DFT results

Compound & Symmetry & Case & Functional & Work function Φ [eV] \\
\hline
tetragonal GaHg2CuSe4 & I-4, tetragonal & (001) facet, top layer CuHg, then 2 Se & r²SCAN+rVV10 & 5.28 \\
rhombohedral Al4AuSrGe2 & R-3m, rhombohedral & (10-11) facet, top layer Al, then Ge & r²SCAN & 4.76 \\
cubic RuFe4Nb & F-43m, cubic & (100) facet, top layer Nb, then 2 Fe & r²SCAN & 3.91 \\
tetragonal Be12W & I4/mmm, tetragonal & (101) facet, top layer Be, then WBe4 & r²SCAN & 4.66 \\
tetragonal Al8Au4CaSi & P4mm, tetragonal & (103) facet, top layer Al, then Al and Si & r²SCAN & 4.24 \\
rhombohedral Nb7Sr6O21 & R-3, rhombohedral & (11-20) facet, top layer NbO, then 2 O & r²SCAN & 3.89 \\
monoclinic Sn2Pt2La & P2_1/m, monoclinic & (001) facet, top layer a half layer of La, then Pt & r²SCAN & 2.53 \\
ScRh4In3 & I4/mmm & (101) surface, ending in Rh over In, Rh, In, Rh and Sc & r²SCAN & 4.62 \\
monoclinic Rh2RuCoLa8 & P2/m, monoclinic & (001) facet, top layer 2 La, then 2 Rh & r²SCAN & 2.48 \\
orthorhombic IrSc3O & Cmcm, orthorhombic & (130) facet, top layer Ir, then Sc & r²SCAN & 3.59 \\
hexagonal Au5Ba & P6/mmm, hexagonal & (11-21) facet, top layer a half layer of Au, then BaAu4 & r²SCAN & 3.75 \\
full-Heusler TiRu2Si & - & (111) facet, top layer Ru, then Si & r²SCAN & 4.24 \\
Ba3Si4 & P42/mnm & (001) surface, ending in half a plane of Ba over Ba & r²SCAN & 2.35 \\
AgCuPSe4 & I-4 & (101) surface, ending in half a plane of Se over Ag & r²SCAN+rVV10 & 5.59 \\
triclinic CoMg2Y & P-1, triclinic & (010) facet, top layer Mg, then MgCo & r²SCAN & 3.78 \\
monoclinic Y6C2PSe3 & C2/m, monoclinic & (100) facet, top layer Y, then PSe & r²SCAN & 3.01 \\
hexagonal Ni12Ca2P7 & P-6, hexagonal & (11-20) facet, top layer P, then Ni (out of NiP) and Ni & r²SCAN & 4.12 \\
hexagonal CuPtRhMg3Y3 & P-6, hexagonal & (10-10) facet, top layer Mg, then Pt & r²SCAN & 3.55 \\
rhombohedral Ru3Zr2Sb2 & R3m, rhombohedral & (01-15) facet, top layer Ru, then Zr and Ru & r²SCAN & 3.88 \\
MnFeCo6 & Amm2 & (011) surface, ending in 2 Co over 2 Co and FeCo & r²SCAN & 4.36 \\
hexagonal Bi3Ca5O12 & P-62m, hexagonal & (0001) facet, top layer Ca5O6, then Bi3O6 & r²SCAN & 2.68 \\
orthorhombic BiBa6Se4 & Cmcm, orthorhombic & (001) facet, top layer Ba, then Se and Ba & r²SCAN+rVV10 & 2.34 \\
Zr2Se & Pnnm & (110) surface, ending in Se over Zr, Zr2Se (out of Zr2Se2) and Zr & r²SCAN & 3.70 \\
Ti6PdSb & Pm-3 & (100) surface, ending in Ti2Sb over Ti & r²SCAN & 3.81 \\